First-principles data

ordered Ba$_{0.75}$Ca$_{0.25}$S (space group P4/mmm) by PET-OMAD-S+D3(BJ) (machine-learned potential) → elastic constant C44 16.83 GPa, Poisson's ratio (Hill average) 0.274, longitudinal speed of sound in a polycrystal 4.578 km/s, transverse speed of sound in a polycrystal 2.555 km/s, elastic Debye temperature 276.4 K
NaAgCdSnS4 (space group I-4) by MACE-MPA-0 (machine-learned potential) → elastic constant C44 16.36 GPa, Poisson's ratio (Hill average) 0.367, longitudinal speed of sound in a polycrystal 3.804 km/s, transverse speed of sound in a polycrystal 1.742 km/s, elastic Debye temperature 196.1 K
Y$_2$SSeH$_2$ (space group P$\bar{3}$m1) by MACE-MPA-0+D3(BJ) (machine-learned potential) → elastic constant C44 71.75 GPa, Poisson's ratio (Hill average) 0.212, longitudinal speed of sound in a polycrystal 6.130 km/s, transverse speed of sound in a polycrystal 3.707 km/s, elastic Debye temperature 487.1 K
MnGa$_2$O$_4$ (space group I$\bar{4}$) by DFT (LDA) → elastic constant C44 44.17 GPa, highest zone-centre vibration of the computed cell 708.0 cm⁻¹, largest spin moment on one atom 4.675 μB, Poisson's ratio (Hill average) 0.372, longitudinal speed of sound in a polycrystal 5.210 km/s, transverse speed of sound in a polycrystal 2.354 km/s; vs observed: MnGa2O4 (cubic, Fd-3m): ordered moment = 3.6 μB (for Mn, 4.2 K)
Sc$_3$NiCu$_2$ (space group P4/mmm) by PET-OMat-S (machine-learned potential) → elastic constant C44 47.39 GPa, Poisson's ratio (Hill average) 0.329, longitudinal speed of sound in a polycrystal 5.152 km/s, transverse speed of sound in a polycrystal 2.600 km/s, elastic Debye temperature 339.5 K
TaVSi$_2$P$_2$ (space group P4mm) by PET-OMat-S (machine-learned potential) → elastic constant C44 101.6 GPa, Poisson's ratio (Hill average) 0.220, longitudinal speed of sound in a polycrystal 6.962 km/s, transverse speed of sound in a polycrystal 4.170 km/s, elastic Debye temperature 565.9 K
Rb2CdZnP2 (space group P-6m2) by PET-MAD-S 1.6+D3(BJ) (machine-learned potential) → elastic constant C44 17.93 GPa, Poisson's ratio (Hill average) 0.223, longitudinal speed of sound in a polycrystal 4.231 km/s, transverse speed of sound in a polycrystal 2.526 km/s, elastic Debye temperature 275.7 K
YIrCoO$_6$ (space group P312) by MACE-MPA-0 (machine-learned potential) (remark: not the ground state) → elastic constant C44 58.45 GPa, Poisson's ratio (Hill average) 0.337, longitudinal speed of sound in a polycrystal 5.533 km/s, transverse speed of sound in a polycrystal 2.741 km/s, elastic Debye temperature 398.2 K
Ni$_2$AuPb (space group Fm$\bar{3}$m) by DFT (PBEsol) → elastic constant C44 60.77 GPa, Poisson's ratio (Hill average) 0.401
ordered Pt$_3$In$_{0.5}$Al$_{0.5}$ (space group P4/mmm) by SevenNet-0 (machine-learned potential) → elastic constant C44 49.52 GPa, Poisson's ratio (Hill average) 0.404, longitudinal speed of sound in a polycrystal 3.904 km/s, transverse speed of sound in a polycrystal 1.569 km/s, elastic Debye temperature 210.2 K
LaAgW$_2$O$_8$ (space group I$\bar{4}$) by DFT (PBEsol) → elastic constant C44 14.67 GPa, highest zone-centre vibration of the computed cell 903.3 cm⁻¹, Poisson's ratio (Hill average) 0.378, longitudinal speed of sound in a polycrystal 3.818 km/s, transverse speed of sound in a polycrystal 1.691 km/s, elastic Debye temperature 237.5 K
YAl2InO6 (space group R-3) by SevenNet-l3i5 (machine-learned potential) → elastic constant C44 41.45 GPa, Poisson's ratio (Hill average) 0.288, longitudinal speed of sound in a polycrystal 6.760 km/s, transverse speed of sound in a polycrystal 3.689 km/s, elastic Debye temperature 527.1 K
Pb$_3$SnTe$_4$ (space group R$\bar{3}$m) by GFN1-xTB (tight binding) → elastic constant C44 121.6 GPa, Poisson's ratio (Hill average) 0.276, longitudinal speed of sound in a polycrystal 4.346 km/s, transverse speed of sound in a polycrystal 2.417 km/s, elastic Debye temperature 261.1 K
KAg$_2$Sb (space group Fm$\bar{3}$m) by AM05 → elastic constant C44 10.09 GPa, Poisson's ratio (Hill average) 0.399, longitudinal speed of sound in a polycrystal 2.913 km/s, transverse speed of sound in a polycrystal 1.192 km/s, elastic Debye temperature 141.7 K
BaSrPdZn (space group R3m) by PET-OMat-S (machine-learned potential) → elastic constant C44 1.47 GPa, Poisson's ratio (Hill average) 0.398, longitudinal speed of sound in a polycrystal 2.873 km/s, transverse speed of sound in a polycrystal 1.185 km/s, elastic Debye temperature 120.4 K
Y$_2$TiNbGe$_2$ (space group P$\bar{4}$m2) by PET-OMat-S (machine-learned potential) → elastic constant C44 51.72 GPa, Poisson's ratio (Hill average) 0.285
W$_5$Ru$_3$ (space group P$\bar{4}$m2) by PET-MAD-S 1.6 (machine-learned potential) → elastic constant C44 70.20 GPa, Poisson's ratio (Hill average) 0.341, longitudinal speed of sound in a polycrystal 5.072 km/s, transverse speed of sound in a polycrystal 2.494 km/s, elastic Debye temperature 337.2 K
Mo$_2$BP (space group P6$_3$/mmc) by PET-OMAD-S (machine-learned potential) → elastic constant C44 173.9 GPa, Poisson's ratio (Hill average) 0.322, longitudinal speed of sound in a polycrystal 6.737 km/s, transverse speed of sound in a polycrystal 3.455 km/s, elastic Debye temperature 494.2 K
TiTaCu (space group P4/nmm) by EAM (force field) → elastic constant C44 70.43 GPa, Poisson's ratio (Hill average) 0.333, longitudinal speed of sound in a polycrystal 3.994 km/s, transverse speed of sound in a polycrystal 1.997 km/s, elastic Debye temperature 263.8 K
Ti$_3$RuAg$_4$ (space group P4/mmm) by MACE-MPA-0 (machine-learned potential) → elastic constant C44 41.57 GPa, Poisson's ratio (Hill average) 0.394
Pb$_3$ZnS$_3$Te (space group R3m) by PET-MAD-S 1.6 (machine-learned potential) → elastic constant C44 12.38 GPa, Poisson's ratio (Hill average) 0.329, longitudinal speed of sound in a polycrystal 2.610 km/s, transverse speed of sound in a polycrystal 1.317 km/s, elastic Debye temperature 142.9 K
LaCaAuAg (space group F-43m) by DFT (PBEsol) → elastic constant C44 25.27 GPa, Drude plasma energy (mean over directions) 4.537 eV, resistivity times mean free path, ρλ (mean over directions) 12.68 10⁻¹⁶ Ω m², Poisson's ratio (Hill average) 0.339, longitudinal speed of sound in a polycrystal 3.361 km/s, transverse speed of sound in a polycrystal 1.659 km/s
Ca$_2$Pd$_3$Sn$_2$ (space group R3m) by PET-OMAD-S (machine-learned potential) → elastic constant C44 33.99 GPa, Poisson's ratio (Hill average) 0.327, longitudinal speed of sound in a polycrystal 3.974 km/s, transverse speed of sound in a polycrystal 2.015 km/s, elastic Debye temperature 244.8 K
InScO$_3$ (space group R32) by PET-MAD-S 1.6+D3(BJ) (machine-learned potential) → elastic constant C44 80.28 GPa, Poisson's ratio (Hill average) 0.314, longitudinal speed of sound in a polycrystal 7.090 km/s, transverse speed of sound in a polycrystal 3.690 km/s, elastic Debye temperature 535.1 K
Ba2ScAuO6 (space group Fm-3m) by DFT (PBEsol) → elastic constant C44 82.72 GPa, Poisson's ratio (Hill average) 0.258, longitudinal speed of sound in a polycrystal 5.958 km/s, transverse speed of sound in a polycrystal 3.403 km/s, elastic Debye temperature 473.4 K
ordered Ta$_{0.5}$Nb$_{0.5}$Ru$_3$ (space group P4/mmm) by PET-OMAD-S (machine-learned potential) → elastic constant C44 160.8 GPa, Poisson's ratio (Hill average) 0.311, longitudinal speed of sound in a polycrystal 5.872 km/s, transverse speed of sound in a polycrystal 3.075 km/s, elastic Debye temperature 422.2 K
MgTaSb (space group P4/nmm) by PET-OMAD-S (machine-learned potential) (remark: doubtful: the cell is unstable against strain in DFT) → elastic constant C44 32.76 GPa, Poisson's ratio (Hill average) 0.350
W$_6$Ge$_2$P (space group P$\bar{6}$2m) by PET-OMat-S (machine-learned potential) → elastic constant C44 96.20 GPa, Poisson's ratio (Hill average) 0.356, longitudinal speed of sound in a polycrystal 4.760 km/s, transverse speed of sound in a polycrystal 2.252 km/s, elastic Debye temperature 305.1 K
V$_3$WRu$_2$ (space group P4/mmm) by PET-OMAD-S (machine-learned potential) → elastic constant C44 95.99 GPa, Poisson's ratio (Hill average) 0.330, longitudinal speed of sound in a polycrystal 5.813 km/s, transverse speed of sound in a polycrystal 2.931 km/s, elastic Debye temperature 411.1 K
Sc$_3$In$_3$YN$_7$ (space group R3m) by PET-OMAD-S (machine-learned potential) → elastic constant C44 81.24 GPa, Poisson's ratio (Hill average) 0.266, longitudinal speed of sound in a polycrystal 6.953 km/s, transverse speed of sound in a polycrystal 3.927 km/s, elastic Debye temperature 565.2 K
Y$_2$AuCu (space group P4/mmm) by PET-MAD-S 1.6 (machine-learned potential) → elastic constant C44 33.66 GPa, Poisson's ratio (Hill average) 0.319, longitudinal speed of sound in a polycrystal 3.834 km/s, transverse speed of sound in a polycrystal 1.977 km/s, elastic Debye temperature 234.8 K
GePbCSn (space group P$\bar{4}$m2) by MACE-MPA-0 (machine-learned potential) → elastic constant C44 26.00 GPa, Poisson's ratio (Hill average) 0.343, longitudinal speed of sound in a polycrystal 3.410 km/s, transverse speed of sound in a polycrystal 1.667 km/s, elastic Debye temperature 195.3 K